Calculated properties

| compound | space group | theory | bulk elastic modulus [GPa] |
|---|---|---|---|
| Na2LiGaF6 | Fm-3m | PET-MAD-S 1.6 (machine-learned potential) | 63 |